Q: What does EAM (force field) give for the (100) surface of TaW6 (I4/mmm) (7.9 Å film)?
A: The surface energy γ is 2.88 J/m^2.

Q: What does DD-r²SCANH give for F_O (4-fold site) in silver potassium carbonate (Ibca) (1 in 12) (remark: doubtful: a hybrid seldom loses a moment, so this one has probably kept a false state from its start)?
A: The computed widest gap in the density of states around E_F is 2.796 eV, the computed occupied-unoccupied gap is 0.000 eV, the cell spin magnetic moment is 0.000 μ_B and the highest spin magnetic moment among all atomic sites is 0.000 μ_B.

Q: What does SevenNet-0 (machine-learned potential) give for CsPdTe (C2/m)?
A: The B_0 is 13 GPa.

Task: estimate the r2SCAN result for FeCo4Ni4(001) (I4/mmm) (5.2 Å film).
Answer: surface energy γ 2.55 J/m^2

Task: estimate the LDA result for MgNi2In(10-10) (P63/mmc) (3.7 Å film).
Answer: workfunction 4.47 eV

Task: estimate the r²SCAN+D3(BJ) result for Sr2CaAg3 (P-3m1).
Answer: E_f -0.23 eV per atom

Task: estimate the r2SCAN result for SrSn5 (Immm).
Answer: E_f -0.24 eV per atom

Task: estimate the r2SCAN result for ZnAlPS(11-20) (R3m) (17.2 Å film).
Answer: surface energy γ 0.79 J/m^2